Calculated properties

r2SCAN+rVV10 run on HgNiBr4 in R-3m (remark: the magnetic order is undecided) finished: magnetic moment = 0.3 μB per atom
PBEsol run on LaY4Co4 in Immm finished: magnetic moment = 0.0 μB per atom
r2SCAN+rVV10 run on Na2VO2N in Cmc21 finished: magnetic moment = 0.0 μB per atom
r²SCAN run on ottemannite (ditin trisulfide) in Pnma finished: magnetic moment = 0.0 μB per atom
r2SCAN+rVV10 run on KCu2Sb4 in Fddd finished: magnetic moment = 0.0 μB per atom
r2SCAN+rVV10 run on Li4Mg2ON2 in P3m1 finished: magnetic moment = 0.0 μB per atom
r²SCAN run on Mg6AuPb2 in P-62m finished: magnetic moment = 0.0 μB per atom
HSE06 run on CdGa2SiN4 in I-42m finished: magnetic moment = 0.0 μB per atom
r2SCAN+rVV10 run on Na4SnSb3 in Amm2 finished: magnetic moment = 0.0 μB per atom
rev-vdW-DF2 run on MgBeBr4 in Cmcm finished: magnetic moment = 0.0 μB per atom
r²SCAN run on Fe7SnN2 in I-42m (remark: the magnetic order is undecided) finished: magnetic moment = 0.0 μB per atom
r²SCAN run on Pd2PbBi in P-6m2 finished: magnetic moment = 0.0 μB per atom
r2SCAN+rVV10 run on KCu2S2 in I4/mmm finished: magnetic moment = 0.0 μB per atom
HSE06 run on baria (BaO) in F-43m finished: magnetic moment = 0.0 μB per atom
HSE06+D3 run on CsGe2Br5 in P21/m finished: magnetic moment = 0.0 μB per atom
r²SCAN run on ReGa in P63/mmc finished: magnetic moment = 0.0 μB per atom
r²SCAN run on Na6Li2Hg in I4/mmm finished: magnetic moment = 0.0 μB per atom
r2SCAN+rVV10 run on Tl2MgSi3Se8 in C2/c finished: magnetic moment = 0.0 μB per atom
r²SCAN run on Tl3TmU5O18 in P-1 (remark: 4f moments left out) finished: magnetic moment = 0.0 μB per atom
r2SCAN+rVV10 run on Ba2BiBr in R-3m finished: magnetic moment = 0.0 μB per atom
r²SCAN run on (H3O)LiSO4 in R3 finished: magnetic moment = 0.0 μB per atom
r2SCAN+rVV10 run on KNi2Te2 in I4/mmm (remark: the magnetic order is undecided) finished: magnetic moment = 0.0 μB per atom
r²SCAN run on Ba2PtAu in Amm2 finished: magnetic moment = 0.0 μB per atom
r2SCAN+rVV10 run on Pt2TiS6 in P-3m1 finished: magnetic moment = 0.0 μB per atom